Computed values

Q: What does transition-state theory on HSE06-D3(BJ)//r2SCAN+rVV10 give for the reaction Si-H* + Ru(PhEt)(Et-chd) → Si-Ru(Et-chd)(PhEt·H)* (Ru(PhEt)(Et-chd) = (1-ethyl-1,4-cyclohexadiene)(ethylbenzene)ruthenium) on Si(100) (2×1) reconstructed surface with every dimer atom capped by one H (in-plane cell area 1.18 nm², pressure of the gas 10 Pa) (remark: r2SCAN+rVV10 missed its lab check on sticking probabilities; a higher saddle may lie on the way; a lower path may exist; crowded by its periodic images; the path runs on past a lower product; the product can fall back, so it assumes a further step that takes 1 s; with estimated vibrations)?
A: The base-10 logarithm of the per-site net rate in s⁻¹ at 150 °C, assuming no competing reactions is -16.6, the base-10 logarithm of the per-site net rate in s⁻¹ at 250 °C, assuming no competing reactions is -16.7, the base-10 logarithm of the per-site net rate in s⁻¹ at 350 °C, assuming no competing reactions is -16.7 and the base-10 logarithm of the per-site net rate in s⁻¹ at 450 °C, assuming no competing reactions is -16.8.

Task: estimate the r²SCAN result for Mo_Ru at the Σ5 (310)[001] STGB of CsCl-type RuAl (substitutional at a Ru site 3.2 Å from the GB plane, one solute per 0.84 nm²) (remark: not checked against measurements).
Answer: ΔE_seg from a substitutional site in bulk RuAl (negative = attractive) 0.38 eV

Task: estimate the ωB97X-D3(BJ) result for gaseous BHMe2 (name: dimethylborane).
Answer: zero-point energy 2.312 eV

Q: What does GGA-PBEsol give for the [1-11]-oriented step edge on the (110) face of Nb (niobium) (No. 229) (non-reconstructed (6 5 -1) vicinal slab, 1 ML step height, 14.8 Å terrace width) (remark: the same calculation in r2SCAN+rVV10 missed its lab check)?
A: The formation energy per step-edge period is 436 meV and the step energy per unit length is 153.2 meV/Å.

Q: What does r²SCAN give for a Zn atom (bonded to 5 O; 3.85 Å from the defect) at interstitial H (charge -1; as H on metal; nearest metals Zn at 1.8 Å, In at 2.0 Å, Ga at 2.8 Å, Ga at 3.1 Å and In at 3.2 Å) in amorphous InGaZnO4 (remark: not checked against measurements; a learned potential made the glass; usually not the lowest form at this charge; without the cell's charged background, about 0.2 eV higher per unit of positive charge; with the core hole its sign may differ)?
A: The Zn 1s binding energy shift in the initial-state approximation, relative to the Zn mean in the pristine film is 0.01 eV and the defect-induced initial-state shift in the Zn 1s binding energy of the same atom is 0.17 eV.

Q: What does PW6B95-D3(BJ)//ωB97X-D3(BJ) give for gas-phase ligand exchange between TaI5 and Zn(C2H5)2 to form Ta(C2H5)I4 and Zn(C2H5)I (remark: not checked against measurements)?
A: The heat of reaction ΔH at 298 K is -60.9 kJ mol⁻¹.

Q: What does r2SCAN+rVV10 give for a 3-atom Rh cluster on fluorinated α-Al2O3(0001), with 15.3 bridging F per nm² (unreacted with the surface) (remark: this method missed its lab check; the flat form may be barely stable, or a saddle)?
A: The energy of the heaped or upright form less the flat-lying form is -0.12 eV.

Q: What does r²SCAN give for wurtzite ZnO with tin substituted on 4.17% of cation sites and a compensating cation-vacancy concentration of 4.17% of cation sites (fully relaxed, single Zn44Sn2O48 SQS, single domain) (remark: not checked against measurements)?
A: The elastic constant C11 is 184 GPa, the elastic constant C12 is 114 GPa, the elastic constant C13 is 94 GPa, the elastic constant C33 is 164 GPa and the elastic constant C44 is 38 GPa.

Task: estimate the r2SCAN-D4//ωB97X-D3(BJ) result for the gas-phase dissociation MoO2Cl(OtBu) → MoO2(OtBu) + Cl (remark: not checked against measurements).
Answer: D_0 4.48 eV

Q: What does LDA give for TiO2 in the rutile structure with Te occupying 2 of the Ti sites in 8 formula units (fixed-strain, single-domain calculation at 0 K on one stress-free quasirandom Cm structure, a ≤ b in the ideal rutile basis) (remark: the same calculation in r2SCAN+rVV10 missed its lab check; the cell is polar, so this may be a frozen ferroelectric's response; undoped rutile TiO2 comes out much too soft)?
A: The lowest principal value of the static dielectric constant κ is 109, the intermediate principal component of the diagonalized static dielectric tensor is 156 and the static dielectric constant ε_s (largest principal component) is 221.

Q: What does a collision-limit estimate on PBE0-D3(BJ) give for the gas-phase reaction VCl3I → VCl3 + I (remark: not checked against measurements)?
A: The maximum possible log10 k∞ at 200 °C, k∞ in s⁻¹ is -1.0, the maximum possible log10 k∞ at 300 °C, k∞ in s⁻¹ is 2.1 and the maximum possible log10 k∞ at 400 °C, k∞ in s⁻¹ is 4.2.

Q: What does r2SCAN+rVV10 give for initially unmodified, bare monoclinic ZrO2(-111) in which 6.8 O per square nanometre have each given way to 2 Br (surface unit cell of 1.33 nm²) (remark: a rebuilt layer, which a real surface needn't reach)?
A: The vacuum potential energy step change from the unmodified surface, relative to the deep-slab potential is 1.41 eV.